Within HSE06 on r2SCAN geometries, an O atom (bonded to 2 In and 1 Ga; 2.99 Å from the defect) at interstitial H (charge -1; as a hydroxyl; nearest metals Ga at 2.2 Å, Ga at 2.5 Å, Ga at 2.7 Å, Zn at 2.8 Å and In at 3.0 Å) in non-crystalline InGaZnO4 (remark: such values missed their lab check; a learned potential made the glass; metals trap two of the electrons, and in HSE06 such forms are almost never as stable as charge +1; includes a lasting rearrangement of the glass) is found to have a C_Q(¹⁷O) of 5.89 MHz.